First-principles data

At the PBE+D3(BJ)-ATM level, rock-salt titanium nitride (space group Fm-3m, #225) (under biaxial strain of +0.75% in the (001) plane) shows a density of states within about 0.2 eV of the Fermi energy of 0.420 states/eV per atom, an avg. Fermi velocity vF of 7.064 10⁵ m/s, a strain energy Es of 2.161 meV/atom and a ⟨σ∥⟩ (tension positive) of 4.925 GPa.
At the PBEsol level, Ni2AgSn (space group Fm-3m, #225) ((110) plane strained biaxially by +3.6%, remaining dimensions unchanged) shows a mean nearest-neighbour (NN) spacing of 2.661 Å, a minimum first-shell distance around Ag of 2.681 Å and a longest Ag–X distance (X = first-shell neighbor) of 2.718 Å.
At the r2SCAN level, BaSnHf2O6 (space group Pmm2, #25) (under biaxial strain of +0.8% in the (001) plane) shows a longest O–X distance (X = first-shell neighbor) of 2.150 Å and a (001) out-of-plane strain of -0.566 %.
At the PBEsol+D3(BJ) level, CdHgTe2 (space group Pmc21, #26) (+3.6% axial strain along [100] at fixed cross-section) shows a computed VBM–CBM gap of 0.00 eV.